DFT results

Within r2SCAN+D4 with independent particles and r2SCAN+D4's gap, where absorption reaches 1 per μm, SbSI [C2/m] (gap: own, wavelength: 589, thickness: 500) (remark: by direct transitions alone, 0.22 eV above the indirect gap) is found to have a photon energy at which the absorption coefficient reaches 1 μm⁻¹ of 1.88 eV.
RbBr₃ (rubidium tribromide) [R3̄m] was studied in r2SCAN with independent particles and HSE06's gap, where absorption reaches 1 per μm (remark: by direct transitions alone, 0.27 eV above the indirect gap), where its photon energy at which the absorption coefficient reaches 1 μm⁻¹ equals 3.34 eV.